According to PBEsol, In3NPAs [P3m1] has a lowest ω_opt(Γ) (< 0 if imaginary) of 39.29 cm-1.
According to HSE06, ordered In0.25Ga0.75As [Pmm2] (biaxially strained by +1% in the (010) plane) has a lowest ω_opt(Γ) (< 0 if imaginary) of 60.81 cm-1.
According to r²SCAN+D3(BJ)-ATM, SrZnO2 [Pnma] has a lowest ω_opt(Γ) (< 0 if imaginary) of 41.56 cm-1, an average high-frequency dielectric constant of 3.882 and a directionally averaged long-wavelength refractive index of 1.970.
At the r2SCAN level, GaAl3SbAs3 [R3m] (-3.6% uniaxial strain along [1-100]) shows a lowest ω_opt(Γ) (< 0 if imaginary) of 45.81 cm-1.
According to PBEsol, SrMgSb [I4/mmm] (external pressure of 2 GPa) has a lowest ω_opt(Γ) (< 0 if imaginary) of 66.62 cm-1.
At the HSE06 level, Cs5AgCl4 [I4/mmm] (uniaxial strain ∥ [001]: +1.6%) shows a lowest ω_opt(Γ) (< 0 if imaginary) of 16.88 cm-1.
According to HSE12s, ZrNi2Si2 [I4/mmm] (biaxially strained by -0.75% in the (110) plane) has a lowest ω_opt(Γ) (< 0 if imaginary) of 175.3 cm-1.
At the r2SCAN level, Li2MgBr4 [Cmmm] shows a lowest ω_opt(Γ) (< 0 if imaginary) of 67.32 cm-1.
According to PET-OMat-S (machine-learned potential), CuHg2GaS4 [I-42m] has a lowest ω_opt(Γ) (< 0 if imaginary) of 38.17 cm-1.
According to PBEsol, Ga4AlSb5 [I-4m2] has a lowest ω_opt(Γ) (< 0 if imaginary) of 43.51 cm-1, an orientation-averaged phonon thermal conductivity at 300 K of 24.27 W/(m K), a basal-plane (⊥ c) lattice thermal conductivity at T = 300 K of 26.66 W/(m K) and an average κL at 300 K (isotopically pure) of 24.76 W/(m K).
At the PET-OMat-S (machine-learned potential) level, SrSnTe2 [R-3m] shows a lowest ω_opt(Γ) (< 0 if imaginary) of 54.21 cm-1.
According to PBEsol, ordered Ti2In0.5Ga0.5 [C2/m] has a lowest ω_opt(Γ) (< 0 if imaginary) of 98.85 cm-1.